Simulation summary

When Mg2GeO4 (spinel, Fd-3m) is measured, a = 8.255 Å (high-pressure form). When Mg2GeO4 (spinel, Fd-3m) at ambient pressure is measured, the density is 4.38 g/cm³. Calculations on γ-Mg2GeO4 (under 2.5 GPa pressure) with DFT-HSE06 yield an a-axis lattice constant of 8.205 angstrom, a crystal density of 4.454 g cm⁻³, a mean nearest-neighbour distance of 1.853 angstrom, a minimum first-shell coordination distance d_min of O of 1.772 angstrom, a maximum distance from O to its first-shell neighbors of 1.772 angstrom and a relative volume change of -1.328 %.

Calculations on ordered In0.75Ga0.25As0.5Sb0.5 (space group No. 42) (+0.75% (001) biaxial strain) with DFT-PBEsol yield an a-axis lattice constant of 8.796 angstrom, a cell length b of 8.842 angstrom, a lattice parameter c of 12.29 angstrom, a crystal density of 5.613 g cm⁻³, a mean nearest-neighbour distance of 2.604 angstrom and a minimum first-shell coordination distance d_min of In of 2.661 angstrom.

With DFT-HSE06, we obtain for K2TeBr4I2 (space group No. 12) (-2% (010) biaxial strain) an a-axis lattice constant of 13.40 angstrom, a cell length b of 7.917 angstrom, a lattice parameter c of 7.872 angstrom, a crystal density of 3.737 g cm⁻³, a mean nearest-neighbour distance of 2.915 angstrom and a minimum first-shell coordination distance d_min of Te of 2.707 angstrom.

Calculations on CsInVCl6 (space group No. 149) (moments aligned in the same direction) with DFT-PBEsol yield an a-axis lattice constant of 6.499 angstrom, a lattice parameter c of 7.684 angstrom, a crystal density of 3.021 g cm⁻³ and a mean nearest-neighbour distance of 2.552 angstrom.